Simulation summary

compound & case & method & remark & infrared intensity gained (per cell, as that of one line of the same height) [km/mol] \\
\hline
bare Ru(0001) surface & gain peak (mostly the umbrella of CH3 bonded to C) in the infrared difference spectrum (after less before, reacting groups only, field normal to the surface, 20 cm-1 line width) of the step ZnEt2 → ZnEt* + Et*, cell covering 1.0 square nanometres & r²SCAN+rVV10 & not checked against measurements; the product may have lower forms & 3.9 \\
alpha-cristobalite SiO2 (101) surface carrying 4.9 × 10¹⁴ single silanols/cm² & gain peak (mostly the antisymmetric deformation of CH3 bonded to N) in the infrared difference spectrum (after less before, reacting groups only, field normal to the surface, 20 cm-1 line width) of the step Zr-O-H* + Hf(NMe2)4 → Zr-O-Hf(NMe2)3* + HNMe2 (earlier: ZrCl4 binds at O-H and loses Cl as HCl, then H2O replaces the grafted group's Cl with OH, releasing HCl (three times)), cell covering 1.6 square nanometres & r²SCAN+rVV10 & not checked against measurements; the product may have lower forms & 15 \\